We ran r2SCAN+rVV10 on the etch step (*O)2SiF2 + HCOOH(g) → (*O)SiF2(OCHO) + *OH (HCOOH breaking the Si-O back bond; once the site has reacted with 1 HF) on SiO$_{2}$ (amorphous, OH surface density 4.1/nm²) (cleavage of the 1.61 Å bond of the Si initially coordinated by F at 1.57 and 1.58 Å and O at 1.60 and 1.61 Å, cell area 1.45 nm²) (remark: one patch of a glass that a learned potential made; one site of one small amorphous model; the surface is metastable, as it has a lower form; so low a frequency is only rough) and found that its lower bound on the transition state's imaginary frequency is 59 cm-1. When the aqueous cleavage of the P-F bond of [PH(O)2-F]⁻ by OH⁻ (3 further explicit waters, etchant at 1 mol/L, direct path with no adduct) is calculated with ωB97M-V/C-PCM//B3LYP-D4 (remark: this method missed its lab check; continuum solvation is poor at so high a charge), the Gibbs energy barrier at 25 °C (largest rise from the reactants or any minimum reached first) is 87.4 kJ/mol and the log10 of the Eyring rate per bond in s⁻¹ (25 °C, 1 mol/L of etchant) is -2.5. We ran scalar-relativistic CCSD(T) on a single gas-phase pair of neutral V and Kr atoms (head-on approach along the lowest potential curve found, at the stated c.m. energy) (remark: not checked against measurements) and found that its distance of closest approach (at 1000 eV) is 0.559 Å. When LaCuGe2 in Cmcm (r2SCAN structure, axes c < a < b) is calculated with r2SCAN + spin-orbit coupling + Boltzmann transport with a constant mean free path (remark: the same calculation in r2SCAN missed its lab check; the mean Hall coefficient's sign depends on the scattering that is assumed; so anisotropic that a polycrystal's value can lie far from the mean), the ordinary weak-field Hall coefficient at 295 K (negative if electron-like) (field along a) is -0.264 ×10⁻¹⁰ m³/C, the ordinary weak-field Hall coefficient at 295 K (negative if electron-like) (field along b) is -1.23 ×10⁻¹⁰ m³/C, the ordinary weak-field Hall coefficient at 295 K (negative if electron-like) (field along c) is 0.167 ×10⁻¹⁰ m³/C and the ordinary weak-field Hall coefficient at 295 K (negative if electron-like) (averaged over directions) is -0.443 ×10⁻¹⁰ m³/C.